CoNiAl₂ in P4/mmm, tetragonal was studied in PBE, where its unit cell dimension a equals 4.052 angstrom and its c-axis length equals 2.902 angstrom. Silicon-site germanium in alpha-quartz silicon dioxide in P3₁21, trigonal (sublattice concentration 1/9) was studied in PBE, where its unit cell dimension a equals 5.030 angstrom, its c-axis length equals 5.530 angstrom, its average bond length at the dopant site (4 nearest neighbors) equals 1.747 angstrom and its relative change in mean atomic volume equals 0.867 %. Within PBEsol, SnSi₅ in Cm, monoclinic is found to have a unit cell dimension a of 6.879 angstrom, a lattice parameter b of 11.89 angstrom and a c-axis length of 3.960 angstrom. Within r2SCAN, ZrCuSiAs in P4/nmm, tetragonal is found to have a unit cell dimension a of 3.651 angstrom, a c-axis length of 9.715 angstrom, a crystal density of 6.612 g/cm^3, an average nearest-neighbor distance of 2.588 angstrom and a smallest interatomic separation of 2.501 angstrom. Experimentally, it has a = 3.674, c = 9.571 Å (ZrCuSiAs type).